NaLi3ScNbN4 (Pm, no. 6)
functional: PBEsol
electron effective mass: 0.46 electron masses

WMoS3Se (Cm, no. 8)
functional: r2SCAN+D3(BJ)
remark: doubtful
electron effective mass: 0.69 electron masses

La2OSe2 (P2_1/c, no. 14)
functional: PBE+D3(BJ)
remark: doubtful
electron effective mass: 1.36 electron masses

CdAlGaS4 (I-4, no. 82)
functional: PBEsol
electron effective mass: 0.23 electron masses